Task: estimate the r2SCAN result for Re3P4 [C2/m].
Answer: mean Bader basin volume (Re) 14.3 Å³ and mean Bader basin volume (P) 14.8 Å³

Task: estimate the r²SCAN+rVV10 result for La₃InTe₂ [Immm].
Answer: mean Bader basin volume (La) 25.5 Å³, mean Bader basin volume (In) 44.1 Å³ and mean Bader basin volume (Te) 42.7 Å³